* methylated a-SiO2 (SiOCH model) with 2.8 Si-CH3 and 1.4 OH per nm², reaction O-H* + Ru(EtCp)2 → O-Ru(EtCp)* + EtCpH (Ru(EtCp)2 = bis(ethylcyclopentadienyl)ruthenium) at a full inhibitor layer of (dimethylamino)dimethyl(octyl)silane (bound by SiMe2(nOct)(NMe2) + H* → SiC10H23* + C2H7N; 0.7 per nm²), 1.45 nm² cell, gas at 10 Pa: transition-state theory on rev-vdW-DF2//r2SCAN+rVV10 (remark: not checked against measurements; one patch of a glass that a learned potential made; the slab may have a lower form; with estimated vibrations) Arrhenius activation energy at 250 °C, relative to the adsorbed state 2.18 eV, log10[k(250 °C)/s⁻¹] for the adsorbed precursor state reacting -7.9, log10 of the backward rate constant (s⁻¹) at 250 °C 7.3, Ea for desorption of the gaseous product (Arrhenius, 250 °C) 1.56 eV, log10 of the rate coefficient for desorption of the gaseous product in s⁻¹ at 250 °C 4.2, base-10 logarithm of the reactive sticking coefficient, 250 °C -24.3